Formula  Space group  Method  Calculated direct gap E$_g$,dir [eV]
Mg2CdZnO4  I-42m  DFT-PBEsol  1.346